Calculated properties

Within HISS+SOC, CsRbLi2Te2 in P4mm is found to have a calculated band gap of 2.99 eV.
HfPt2Se4Te2 in P-3m1 (on the lattice of TiPt2Se4Te2) was studied in r2SCAN, where its calculated band gap equals 0.00 eV.
CaTaVO6 in Cm was studied in evGW0@PBEsol, where its calculated band gap equals 5.18 eV.
Sc3Zr in P-6m2 was studied in HSE06, where its calculated band gap equals 0.00 eV.